Calculated properties

* quartz (SiO<sub>2</sub>) (P3<sub>2</sub>21), Li interstitial complexed with a Ga dopant on a Si site, charge +1, spin 1/2, about C1 symmetry, nucleus: O with 1 Si at 1.70 Å and 1 Ga at 1.93 Å, with the most spin: DD-PBE0 on HSE06 geometries (remark: HSE06, which gave the structure, may spread the hole too far) isotropic hyperfine parameter a for ¹⁷O -66.1 MHz, anisotropic ¹⁷O hyperfine coupling constant b (A∥ = a + 2b) -137 MHz, ¹⁷O nuclear quadrupole coupling e²Qq/h -14.8 MHz, atomic spin population (Voronoi partitioning) 0.916 electrons
* hydroxylated α-Al<sub>2</sub>O<sub>3</sub> (0001) facet with bridge-bonded OH at a surface concentration of 15.3/nm², C atom (in a molecule with no bond to the surface; bonded to O and Co; one of 6 alike) of intact adsorbed dicobalt hexacarbonyl tert-butylacetylene, adsorbed at a surface density of 0.73 × 10¹⁴ per cm²: PBEsol ΔSCF on r2SCAN+rVV10 geometries (remark: its lab check passed, but had no case like this; less sure, as electrons probably drifted into a level that the hole pulls down) C 1s binding energy (referenced to the vacuum level of the adsorbate-free surface, calibrated to one measured line) 292.29 eV
* SiHBr adsorbed on the Si-terminated Mo<sub>5</sub>Si<sub>3</sub>(110) surface: optB88-vdW//rev-vdW-DF2 (remark: the same calculation in rev-vdW-DF2 missed its lab check) ΔE<sub>f</sub> (vs. SiH<sub>4</sub>(g), HBr(g), H<sub>2</sub>(g)) -1.84 eV
* adsorbate-free Pt(111) surface, ordered monolayer of the carboxylic acid C12H24O3 (R-COOH → RCOO* + ½ H2, R = 11-hydroxyundecyl), 4.28 molecules/nm², 2 per cell: rev-vdW-DF2 (remark: this kind of calculation missed its lab check; such tilts were far too large) avg. tail tilt vs. surface normal 44 deg
* cubic ZnS, Zn vacancy defect complexed with a Na dopant on a Zn site, charge-state-specific ground-state geometry: HSE06 (remark: the pair may not be bound; not checked against measurements) transition level ε(3-/-) measured from the VBM 1.88 eV
* cation-codoped polar orthorhombic ZrO<sub>2</sub> containing Si (3.12% of cation sites) and Ti (3.12% of cation sites), cell and ions relaxed to zero stress, single Zr<sub>30</sub>SiTiO<sub>64</sub> SQS cell, single-domain state, 1 along the long axis, 3 along P measured from the fluorite phase: r2SCAN+rVV10 (remark: not checked against measurements; the polar phase is strongly distorted) piezoelectric coefficient e<sub>31</sub> 0.10 C/m2, piezoelectric coefficient e<sub>32</sub> -2.69 C/m2, piezoelectric coefficient e<sub>15</sub> -0.10 C/m2, piezoelectric coefficient e<sub>24</sub> 1.33 C/m2
* bare NiAl(110), ordered monolayer of the thiol C7H8S (R-SH → RS* + ½ H2, R = benzyl): r2SCAN+rVV10 on rev-vdW-DF2 geometries (remark: not checked against measurements; a small difference, which magnifies errors) incremental reaction energy per added molecule (3.46 → 4.33 nm⁻², negative if exothermic) -1.9 eV
* a free-standing (011) film of 8 cation layers cut from monoclinic (P21/c) Hf0.5Zr0.5O2, Hf and Zr in alternate planes, with 1 NH3 taken up on each face per 38 Å² cell: r2SCAN+rVV10 (remark: not checked against measurements; sensitive to the arrangement of H; the k-mesh can miss a band edge) ionization energy (IE) on the side with the higher vacuum energy 5.99 eV, ionisation energy on the lower-vacuum-level side 5.96 eV, EA (higher-vacuum-level surface) 1.78 eV, electron affinity E<sub>ea</sub> of the termination with the lower vacuum energy 1.74 eV, calculated E<sub>g</sub> (counting any surface states) 4.21 eV
* MgZn7Se8 (F-43m), Si on Mg's site, an ordered alloy: DD-RSH-CAM shortest Si–Se bond length, q = +2 2.30 Å, Si dopant offset from the lattice site at q = +2 0.01 Å, shortest Si–Se bond length, q = 0 2.40 Å, Si dopant offset from the lattice site at q = 0 1.56 Å
* cubic MgAl<sub>2</sub>O<sub>4</sub> (Fd-3m), spinel, (111)[11-2] shear, all other stress components relaxed: r2SCAN (remark: on a k-mesh that may miss the band edges) calculated energy gap E<sub>g</sub> at a shearing strain of 17.5% 6.01 eV, calculated energy gap E<sub>g</sub> at a shearing strain of 21% 5.97 eV, calculated energy gap E<sub>g</sub> at a shearing strain of 24.5% 5.91 eV, calculated energy gap E<sub>g</sub> at a shearing strain of 28% 5.84 eV, calculated energy gap E<sub>g</sub> at a shearing strain of 31.5% 5.73 eV
* tetragonal IrO<sub>2</sub> (P4<sub>2</sub>/mnm), Cl interstitial, competing low-energy geometry, Cl_O plus the kicked-out O in an off-lattice position, Cl coordination: 3 Ir + 4 O, d(Cl–nearest ideal O site) = 0.26 Å: r2SCAN net Bader charge of chlorine -0.29 e, chlorine atomic volume V from Bader partitioning 15.2 Å3
* Nb<sub>2</sub>O<sub>5</sub> with an amorphous structure, reaction Nb-O + NH3 → Nb-NH2 + H-O of one molecule with one Nb-O bond, one scissile bond of 3.39 Å selected for a low-lying transition state, with 5 O around the target Nb and 2 Nb around the leaving O, whose other bonds are at 113° and 134° to it: r2SCAN on r2SCAN+rVV10 geometries (remark: barely checked against measurements; a learned potential made the glass; other bonds change too; probably about 0.2 eV too low, to judge by coupled cluster on molecules; the search is unsure in glasses with a metal; includes the molecule's move from another atom, where it may react more easily; the attacked bond doesn't fully break) barrier to reaction from the molecule's energetically most favourable state beside the bond 0.99 eV